Ti₂GeSi₃ [Pmmn, orthorhombic]; r2SCAN; shear modulus 105 GPa; Young's modulus 249 GPa
InMo₆Se₄S₄ [P1, triclinic]; r2SCAN+rVV10; elongation of the equilibrium shape 1.02; flatness of the equilibrium shape 1.06; share of the equilibrium shape on its main form of face 21 %; mean surface energy of the equilibrium shape 0.63 J/m²; formation energy of a 5 nm particle -0.591 eV per atom; sphericity of the equilibrium shape 0.90
scheelite-type CaZnF₄; r2SCAN; formation energy -3.40 eV per atom
Hg3BeTe4 [P-43m]; the study of doping limits (r2SCAN+rVV10, against HSE06's band edges); n-type doping limit below the conduction-band bottom 0.11 eV; p-type doping limit above the valence-band top -0.43 eV; lower doping limit -0.43 eV
Co₃RuO₈ [Immm, orthorhombic]; r2SCAN; elongation of the equilibrium shape 1.14; flatness of the equilibrium shape 1.27; share of the equilibrium shape on its main form of face 31 %; mean surface energy of the equilibrium shape 1.40 J/m²; formation energy of a 5 nm particle -1.055 eV per atom; sphericity of the equilibrium shape 0.91
Ba3Nb2O8 [R-3]; DD-r2SCANH with spin-orbit coupling; computed band gap 7.55 eV
Sn2O3 [P21/c]; HSE06; volume 15.3 Å³ per atom
NiAs-type RhBi; r2SCAN; formation energy -0.18 eV per atom
PtAs2 [Pa-3], (110) surface; r2SCAN; surface energy 1.52 J/m²
Hf₃SnO₈ [P2, monoclinic], (111) facet; r2SCAN; adsorption energy of NH3 on a metal or metalloid ion -1.98 eV
Zr3InC [Pm-3m], (100) surface, slab: large; RPBE; adsorption energy of H by RPBE -0.67 eV
CaB4O7 [Pmn21]; HSE06; formation energy -2.70 eV per atom; vs experiment: CaB4O7 (P21/c): formation enthalpy = -798.8 kcal/mol (single crystal, 298 K)
Bi₂SnSe₄ [R3̄m, rhombohedral], (0001) facet; band alignment (HSE06, as a correction to r2SCAN+rVV10); limiting barrier from InP by HSE06 -0.83 eV; barrier for holes from InP by HSE06 at the most stable face -0.02 eV; barrier for electrons from InP by HSE06 at the most stable face -0.83 eV
Bi7MnGa16S32 [I4]; r2SCAN; bulk modulus 26 GPa
Bi6RuO12 [P-1]; r2SCAN, with faces that a learned potential relaxed and DFT didn't; formation energy of a 5 nm particle, from slabs that a learned potential relaxed and DFT didn't -1.148 eV per atom
Y₃Zr₂N₄ [P3̄m1, trigonal]; r2SCAN; volume 15.2 Å³ per atom